{"formula": "F₂/Ge(100)-(2×1) with OH and H on opposite ends of each dimer and every OH on the same side of the row", "case": "coverage 0.78 per nm², reacted: split into 2 × F (on Ge), 1 F-F bond opened", "xc": "r2SCAN+rVV10", "net atomic (Bader) charge on the original adsorbate atoms [e]": -1.47, "ΔE_vac on adsorption [eV]": 0.22}